Compound, Symmetry, Theory, E_form [eV/atom], measured
cobalt nickel aluminum silicide CoNiAlSi2, "P3m1, No. 156", r²SCAN, -0.47, -
GeO2, "P-3m1, No. 164", r2SCAN+U+rVV10, -1.75, GeO2 (phase not stated): formation enthalpy -535 kJ/mol
cesium sodium selenide CsNaSe, "P213, No. 198", GGA-PBE, -1.06, -
Ba2EuI4Cl2, C2/c, GGA-PBE, -1.99, -
BeSiN2, "P2/m, No. 10", GGA-PBE, -0.78, -
Y2ICl5, "Amm2, No. 38", r2SCAN+rVV10, -2.41, -
tantalum nickel arsenide TaNiAs, "Pnma, No. 62", r²SCAN, -0.45, -
Ca2YH7, I4/mmm, r2SCANh, -0.65, -
rubidium platinum oxide Rb2Pt3O4, "R-3m, No. 166", r2SCAN+rVV10, -0.81, -
CoNiSn, P63/mmc, r²SCAN, 0.14, -
AgSe3I, "Pmna, No. 53", r2SCAN+rVV10, -0.12, -
Cs10Br3Cl7, Cmmm, GGA-PBE, -1.89, -
niobium tungsten boride Nb2WB2, "Cmmm, No. 65", r²SCAN, -0.65, -
Th2AsON, "Cmmm, No. 65", r²SCAN, -2.52, -
TbLuCF2, P3m1, GGA-PBEsol, -2.42, -
Cs2TlAsBr6, Fm-3m, r²SCAN, -1.24, -
Sc3SbTe3, Amm2, r²SCAN, -1.32, -
Li6AsI3, "P63mc, No. 186", r2SCAN+D4, -1.10, -
NaBi(SO4)2, "C2/m, No. 12", r²SCAN, -1.61, -
intermetallic HfZrAl2, "R3m, No. 160", r²SCAN, -0.51, -
uranium zirconium phosphide U2ZrP3, "I4/mmm, No. 139", GGA-PBE, -1.15, -
cubic double perovskite Sr2NiOsO6, -, r²SCAN, -2.08, -
cerium thorium oxide CeTh3O8, "I4/mmm, No. 139", r²SCAN, -4.07, -
potassium lithium lead oxide KLi3PbO4, "P-1, No. 2", r²SCAN, -1.68, -
Al3PS3, Pc, r2SCAN+rVV10, -1.09, -
potassium sodium manganese fluoride K2NaMnF6, "I4/m, No. 87", r2SCAN+U, -3.02, -
NaAsSe2, C2/c, r²SCAN, -0.64, -
Au4I3Cl, Cmm2, rev-vdW-DF2, -0.06, -
intermetallic ScNb2Ga2, "P4/nmm, No. 129", GGA-PBE, -0.36, -
NaGaS2, I-42d, r²SCAN, -1.13, -
magnesium iron aluminum sulfide Mg2FeAl3S8, "R3m, No. 160", r²SCAN, -1.21, -
Ti3W2O11Cl2, P1, r2SCAN+rVV10, -2.61, -